compound & space group & case & expt. & functional & remark & result \\
\hline
BaPtSi & P2$_1$3, no. 198 & - & - & optB88-vdW & - & average DOS within approximately ±0.4 eV of the Fermi level 0.302 states/eV per atom \\
Ta6W5Ru & Immm & - & - & HSE06 & - & average DOS within approximately ±0.4 eV of the Fermi level 0.471 states/eV per atom \\
Co$_2$FeMnPd$_6$ & P2$_1$/m, no. 11 & keeping the MnFeCo$_2$Ni$_6$ lattice & - & PBEsol & - & average DOS within approximately ±0.4 eV of the Fermi level 1.069 states/eV per atom; spin polarization near E$_F$ -4.69 %; highest spin magnetic moment among all atomic sites 2.617 μ_B \\
AgHg$_2$MgTe$_4$ & Ama2, no. 40 & - & - & r2SCAN+SOC & - & average DOS within approximately ±0.4 eV of the Fermi level 0.427 states/eV per atom \\
As$_3$Bi$_3$In$_7$N & R3m, no. 160 & - & - & r2SCAN & - & average DOS within approximately ±0.4 eV of the Fermi level 0.153 states/eV per atom \\
Bi$_6$CaSr & Amm2, no. 38 & - & - & PBEsol & - & average DOS within approximately ±0.4 eV of the Fermi level 0.500 states/eV per atom; ΔE relative to the P4/mmm configuration -0.161 meV/atom \\
Al$_2$AuPd & C2/m, no. 12 & - & - & WC & - & average DOS within approximately ±0.4 eV of the Fermi level 0.328 states/eV per atom \\
Nb$_6$PbS$_{16}$ & Amm2, no. 38 & at 4 gigapascals & - & r2SCAN+SOC & - & average DOS within approximately ±0.4 eV of the Fermi level 0.247 states/eV per atom \\
cubic Al$_3$Pu & - & (001) in-plane biaxial strain of +1.5% & - & rVV10 & - & average DOS within approximately ±0.4 eV of the Fermi level 1.131 states/eV per atom; strain-induced change in total energy 4.525 meV/atom; half-trace of the in-plane stress tensor (compression negative) 2.333 GPa \\
TiMo3Se6Te2 & Imm2 & at 2 GPa & - & vdW-DF-cx & - & average DOS within approximately ±0.4 eV of the Fermi level 0.423 states/eV per atom \\
rubidium cobalt fluoride (RbCoF$_3$) & P4/mmm, no. 123 & keeping the KCoF$_3$ lattice & unstrained RbCoF3 (phase not stated): ordered moment 3 μB (for Co, 4.2 K) & SCAN & doubtful: the run may have ended in a false, metastable or unconverged electronic or spin state & average DOS within approximately ±0.4 eV of the Fermi level 0.696 states/eV per atom; highest spin magnetic moment among all atomic sites 2.730 μ_B \\
TaNb2MoC4 & P-1 & P-1 order & - & v2-sregTM & doubtful: the cells may differ in a second way, such as a distortion that only some of them made, so their differences needn't come from the stated change & average DOS within approximately ±0.4 eV of the Fermi level 0.304 states/eV per atom \\
La8Pd2Se2S3O & C2/m & at 1.5 GPa & - & r2SCAN & - & average DOS within approximately ±0.4 eV of the Fermi level 0.586 states/eV per atom \\
TiPt9Cu2 & I4/mmm & I4/mmm order with 67% unlike pairs & - & BEEF-vdW & - & average DOS within approximately ±0.4 eV of the Fermi level 0.915 states/eV per atom \\
Ta$_5$Zn$_3$ & I4/mcm, no. 140 & - & - & r2SCAN & doubtful: the average over energy may be far from the value at the Fermi level itself, and can even change the other way & average DOS within approximately ±0.4 eV of the Fermi level 0.661 states/eV per atom \\
MnAl12 & Im-3 & +0.75% biaxial strain in the (001) plane & - & PBEsol & - & average DOS within approximately ±0.4 eV of the Fermi level 0.302 states/eV per atom; strain-induced change in total energy 1.137 meV/atom; half-trace of the in-plane stress tensor (compression negative) 1.503 GPa \\